First-principles data

With hybrid DFT (HSE06), we obtain for Ba2La2Nd2Mg3HfTa2O18 [P-3, #147] (remark: 4f levels left out) a calculated Eg (direct) of 5.69 eV. Calculations on LaSiBO5 [P3_1, #144] with hybrid DFT (HSE06) yield a calculated Eg (direct) of 7.18 eV. With HSE06+D3, we obtain for PtSn3S8 [P-3m1, #164] a calculated Eg (direct) of 2.19 eV, a ρ_calc of 5.42 g/cc and an E_hull (compound itself excluded from the hull) of 5 meV/atom. Calculations on gallium monophosphide (GaP) [Pnnm, #58] with hybrid DFT (HSE06) yield a calculated Eg (direct) of 2.15 eV. In experiments on GaP (F-43m), the smallest direct gap is 2.78 eV (298 K, at zone centre).